Calculated properties

| Compound | Case | Theory | Remark | Nuclear quadrupole coupling constant C_Q of ¹⁷O [MHz] | ηQ |
|---|---|---|---|---|---|
| a-InGaZnO4 | O atom (bonded to 1 In, 1 Ga and 2 Zn; 2.96 Å from the defect) at an O vacancy holding one H (charge +1; as H on metal; the missing O was bonded to 3 In and 1 Zn; nearest metals Zn at 1.8 Å, In at 2.2 Å, In at 2.3 Å, In at 2.5 Å and Zn at 3.0 Å) | r²SCAN | such values missed their lab check; a learned potential made the glass | 4.08 | 0.37 |